{"compound": "GaNiLa", "space_group": "P4/nmm", "method": "PBEsol", "theoretical band gap [eV]": 0.00}
{"compound": "In3Ti4", "space_group": "P6/mmm", "method": "PBEsol+DMFT", "theoretical band gap [eV]": 0.00}
{"compound": "Cu2Sn2AsBiSb2", "space_group": "C2", "method": "HSE06", "theoretical band gap [eV]": 0.00}
{"compound": "AgCu2AsTe4", "space_group": "I-42m", "system": "-1.6% biaxial strain in the (001) plane", "method": "r2SCAN+D3(BJ)", "theoretical band gap [eV]": 0.00}
{"compound": "CuAgBa2Te2F2", "space_group": "P-4m2", "method": "HSE06", "theoretical band gap [eV]": 2.40}
{"compound": "Zn6SeTe5", "space_group": "R3", "method": "HSE06", "theoretical band gap [eV]": 2.04}
{"compound": "TiSn2S2Se4", "space_group": "P-3m1", "system": "+3% biaxial strain in the (0001) plane", "method": "LDA", "remark": "doubtful: the gap is so narrow that the bands may be crossed or inverted", "theoretical band gap [eV]": 0.09}
{"compound": "Zn2NaKAs2", "space_group": "P-3m1", "system": "on the lattice of KNaZn2P2", "method": "r2SCAN", "theoretical band gap [eV]": 1.19}